| Compound | Symmetry | Case | Method | Remark | Result |
|---|---|---|---|---|---|
| Zr3Al | Pm-3m | Al on Zr's site | PBEsol + dilute-defect thermodynamics | not checked against measurements | E_f^eff (300 °C, stoichiometric) 0.88 eV; Arrhenius formation energy at 300 °C in Al-rich material (0.2 at.% excess Al) 0.00 eV; Arrhenius formation energy at 300 °C in Zr-rich material (0.2 at.% excess Zr) 1.76 eV |
| AlSc | Pm-3m | Al_Sc center | r2SCAN + dilute-defect thermodynamics | not checked against measurements | E_f^eff (300 °C, stoichiometric) 1.13 eV; Arrhenius formation energy at 300 °C in Al-rich material (0.2 at.% excess Al) 0.00 eV; Arrhenius formation energy at 300 °C in Sc-rich material (0.2 at.% excess Sc) 1.95 eV |
| Al3Nb | I4/mmm | interstitial Nb, in an open site, not as a dumbbell, lowest such form found, D022 structure | r2SCAN + dilute-defect thermodynamics | not checked against measurements | E_f^eff (300 °C, stoichiometric) 7.31 eV; Arrhenius formation energy at 300 °C in Al-rich material (0.2 at.% excess Al) 9.18 eV; Arrhenius formation energy at 300 °C in Nb-rich material (0.2 at.% excess Nb) 5.91 eV |
| Al3Zr | I4/mmm | Zr on Al's site, site of multiplicity 4 and symmetry -4m2, D023 structure | RPBE + dilute-defect thermodynamics | not checked against measurements | E_f^eff (300 °C, stoichiometric) 1.73 eV; Arrhenius formation energy at 300 °C in Al-rich material (0.2 at.% excess Al) 3.58 eV; Arrhenius formation energy at 300 °C in Zr-rich material (0.2 at.% excess Zr) 0.30 eV |